Calculated properties

- the reaction Rh(acac)(cod)* → Rh(cyclo[CH2CH2CHCHCH2CHCHCH])(acac)* + H* on Rh(211) precovered with 7.9 O per nm², 1.78 nm² cell, acac: acetylacetonate, cod: 1,5-cyclooctadiene: harmonic transition-state theory on RPBE//rev-vdW-DF2 (remark: the barrier may be too high, as the path starts above the reactants' lowest state; the surface itself rearranges; any barrier to entering the layer is left out; may be too fast, as any rise to the separated fragments isn't counted) base-10 logarithm of the reaction probability per incident gas molecule at 300 °C, if not blocked by the layer -22.3
- the intermediate in the aqueous cleavage of the Si-O bond of Si(CH3)(OH)2-OSiH3 (a cluster model of a low-k organosilicate) by OH⁻, no further explicit waters, etchant at 1 mol/L, associative path; at this point: adduct: ωB97M-V/SMD//B3LYP-D4 Si-O Wiberg bond order (bond to the leaving group) 0.49, intrinsic atomic orbital (IAO) charge on the Si center 1.78 e, IAO charge q(O) of the leaving atom -1.06 e
- beta-silicon carbide, Cu_{Si} center, 3C polytype, charge 0, spin 3/2, about Td symmetry, nucleus: Si with 4 C at 1.86 to 1.89 Å, 3.09 Å from the atom with the most spin, mean of 12 alike: DD-PBE0 on HSE06 geometries (remark: the isotropic part lacks core polarization) ²⁹Si isotropic hf coupling (Axx + Ayy + Azz)/3 3.92 MHz, ²⁹Si dipolar hyperfine coupling T (A∥ = a_iso + 2T) -0.49 MHz
- chlorinated α-Al2O3(0001) surface with 5.1 nm⁻² terminal Cl and 5.1 nm⁻² bridging OH, Ti atom (in C9H21O3Ti; bonded to 3 O, and to 3 O of the surface) of the adsorbed product of the step O-H* + Ti(OiPr)4 → O-Ti(OiPr)3* + iPrOH, coverage 0.73 per nm²: HSE06 ΔSCF on r2SCAN+rVV10 geometries (remark: its lab check passed, but had no case like this; its calibration, in a metal, may not carry over; the product may have lower forms; less sure, as electrons probably drifted into a level that the hole pulls down; less sure for a transition metal in a compound) EB(Ti 2p3/2) (adsorbate-free surface E_vac = 0, calibrated to one experimental line) 465.12 eV
- atomic H adsorbed on Ru/Si-terminated CsCl-type RuSi(110) precovered with 10.3 Si per nm², 0.97 nm² cell: rev-vdW-DF2 (remark: this method missed its lab check on clean surfaces) formation energy w.r.t. H2 gas -0.34 eV, adsorption energy penalty vs. the clean surface (positive = weaker binding) -0.12 eV
- elementary step SiH2I2* → SiH2I* + I* on tetragonal MoSi2(112) (Si termination) with N(CH3)2 pre-adsorbed at 4.0 per nm², 1.24 nm² cell: rev-vdW-DF2 (remark: not checked against measurements) energy of reaction with all species adsorbed separately -0.76 eV
- Al(C2H5)3 adsorbed on the Al/Ru-terminated RuAl(110) surface: rev-vdW-DF2 C–H bond length in the adsorbate 1.14 Å
- a single Zn adatom at a close-packed step of Ta(110): transition-state theory on PBEsol (remark: the same calculation in r2SCAN+rVV10 missed its lab check on barriers) k_hop,down per path (T = 25 °C) 320000 s⁻¹, k_hop,down per path (T = 100 °C) 7.1e+06 s⁻¹, k_hop,down per path (T = 250 °C) 2.4e+08 s⁻¹, k_hop,down per path (T = 400 °C) 1.7e+09 s⁻¹
- pair of neutral Lu and Pb atoms in vacuum, lowest electronic state found, relative to the separate atoms: scalar-relativistic Hartree-Fock (remark: not checked against measurements; lacks spin-orbit coupling, which matters here) potential energy of interaction with the atoms 2 Å apart 7.144 eV, potential energy of interaction with the atoms 2.2 Å apart 2.967 eV, potential energy of interaction with the atoms 2.4 Å apart 0.422 eV, potential energy of interaction with the atoms 2.6 Å apart -0.902 eV
- La:ZrO2 in the antipolar Pbca phase, 12.5 cation% La, with compensating V_O on 3.12% of O sites, clamped to the polar phase's (001) plane at +2% biaxial strain, in its own lowest orientation, one quasi-random Zr28La4O62 cell: LDA (remark: not checked against measurements) calculated energy band gap (counting any defect levels) 3.65 eV
- WN (tungsten mononitride) [Pm-3m, no. 221], Os_{N} center, rich limits set by the pure elements or spontaneous vacancies, ignoring other compounds: RPBE on r2SCAN geometries (remark: not checked against measurements) Os impurity formation energy in the W-rich limit, referenced to bulk Os 2.50 eV, Os impurity formation energy in the N-rich limit, referenced to bulk Os 2.97 eV
- Mo2C (dimolybdenum carbide) [Pbcn, no. 60], Ca diffusing by the vacancy mechanism, on Mo's site, paired with a vacancy of Mo, axes a < c < b, rich limits set by the pure elements or spontaneous vacancies, ignoring other compounds: RPBE on r2SCAN geometries (remark: the same calculation in r2SCAN missed its lab check; diffusion in real samples may be far faster) activation energy of diffusion with equilibrium vacancies, Mo-rich 4.85 eV, activation energy of diffusion with equilibrium vacancies, C-rich 4.57 eV
- Bi_6 on clean rutile TiO2(110), lowest form found, unreacted with the surface: GGA-PBEsol (remark: the same calculation in r2SCAN+rVV10 missed its lab check; depends on the slab's thickness) cluster binding energy per atom vs. separated adatoms on the surface (positive = bound) 1.52 eV, detachment energy of one atom to an isolated adatom 1.35 eV, average binding energy per atom of the supported cluster, free-atom reference (positive = bound) 2.56 eV, energy cost of dividing into two surface-bound clusters with 4 and 2 atoms 1.42 eV, energy cost of dividing into two surface-bound clusters with 3 and 3 atoms 0.99 eV
- In2O3 in the amorphous phase, O atom (bonded to 3 In; 3.99 Å from the defect) at an O vacancy holding one H (charge +1; as H on metal; the missing O was bonded to 4 In; nearest metals In at 2.0 Å, In at 2.1 Å, In at 2.2 Å, In at 2.9 Å and In at 3.5 Å): r²SCAN (remark: not checked against measurements; a learned potential made the glass; without the cell's charged background, about 0.2 eV higher per unit of positive charge; with the core hole its sign may differ) initial-state contribution to the O 1s binding energy shift from the average over O atoms in the defect-free film -0.05 eV, initial-state O 1s core-level binding energy shift relative to the same atom in the defect-free structure -0.06 eV
- Si dangling bond back-bonded to three Si atoms near the HfO2/Si(001) interface, 0.7 Å into the Si from interface 2, the lower (001) face of Si against HfO2, total charge 0, reaction: among the atoms of Si-H + HCl, a step that breaks Si-H, O-H and Hf-Cl and forms Si-Cl, Hf-Cl, Hf-H and H-H: HISS (remark: one path at one site in one model; not checked against measurements) reaction energy ΔEr (EFS − EIS) -0.14 eV
- wurtzite aluminum nitride [P63mc, no. 186], (Ca_{Al}–H_{i}) defect complex, charge +1, spin 1/2, about C1 symmetry, nucleus: Al with 4 N at 1.86 to 1.90 Å, 1.9 Å from the atom with the most spin: DD-PBE0 on HSE06 geometries (remark: the isotropic part lacks core polarization) ²⁷Al isotropic hyperfine coupling constant -28.0 MHz, axial part b of the aluminum-27 hyperfine interaction (A∥ = A_iso + 2b) 0.91 MHz
- F-43m ZnTe containing 2.8×10²⁰ cm⁻³ of Al_Zn defects (1.56% of Zn sites), periodic array of neutral dopants, at the undoped r2SCAN+rVV10 lattice, no spin-orbit coupling: LAK on r2SCAN geometries (remark: not checked against measurements; the sampled k-points may miss some valleys) EF − EC 0.404 eV
- substrate-free Hf0.5Zr0.5O2 film with a thickness of 4 cation layers, cut parallel to the (010) plane of the polar Pca21 crystal, polar axis c, Hf and Zr in alternate planes, with 2 H2O taken up on each face per 27 Å² cell: r2SCAN+rVV10 (remark: not checked against measurements) energy with respect to the bulk monoclinic (P21/c) phase and isolated H2O at 0 K -17.8 meV per cation
- H_i in a-In-Al-Zn-O (In:Al:Zn = 3:1:2), charge -1, with H bonded to Zn at 1.64 Å, Zn at 1.72 Å, and 2.55 Å from the nearest O: r²SCAN (remark: a learned potential made the glass; this method's wavenumbers just missed their lab check) maximum harmonic vibrational wavenumber of H 1489 cm⁻¹, Bader charge of H -0.39 e
- Si(GeH3)3-H cluster modelling SiGe, with its Si-H bond oxidized by H2O2 + HCl in aqueous solution, 3 further explicit waters, etchant at 1 mol/L, its parts already together, one-step oxidation: ωB97M-V/SMD//B3LYP-D4 (remark: this method missed its lab check) ΔE_elec of the reactant complex vs. separated reactants -24.4 kJ/mol, electronic energy of the product complex relative to the isolated reactants -453.9 kJ/mol
- Si(111), with one F on each top Si atom, etch step (*Si)3Si• + PF5(g) → (*Si)3SiF + PF4(g) (the dangling bond taking F from PF5), 1.15 nm² cell: rev-vdW-DF2//r2SCAN+rVV10 (remark: r2SCAN+rVV10 missed its lab check on barriers; semilocal DFT tends to lower or remove radicals' barriers) ΔE‡ relative to the adsorbed state 0.74 eV, transition-state energy relative to the adsorbed products 0.99 eV, overall energy barrier, desorption included (largest energy rise from any state to any later state) 0.74 eV
- amorphous Ga-Zn-O with Ga:Zn = 1:5, Zn atom (bonded to 5 O; 3.73 Å from the defect) at an O vacancy (charge 0; the missing O was bonded to 2 Ga and 1 Zn; nearest metals Ga at 1.3 Å, Ga at 1.5 Å, Zn at 2.6 Å, Zn at 3.1 Å and Zn at 3.1 Å): LAK on r2SCAN geometries (remark: such values missed their lab check; a learned potential made the glass) ⁶⁷Zn NMR quadrupolar coupling parameter C_Q 29.3 MHz
- zinc blende ZnO with Na on 25% of the cation sites and Sc on 25% of the cation sites, stress-free, one quasi-random Zn24Na12Sc12O48 cell: LDA (remark: not checked against measurements) a lattice parameter 4.657 Å
- rhenium-doped 2H-MoS2 (P63/mmc) at a doping level of 7.7×10²⁰ atoms/cm³ (4.17% Mo-site substitution), bulk layered crystal, periodic array of neutral dopants, at the undoped r2SCAN+rVV10 lattice, no spin-orbit coupling: r2SCAN on r2SCAN+rVV10 geometries (remark: not checked against measurements; the sampled k-points may miss some valleys) Fermi energy measured from the bottom of the conduction band in the dopant-free host with as many added electrons and a uniform neutralizing background 0.106 eV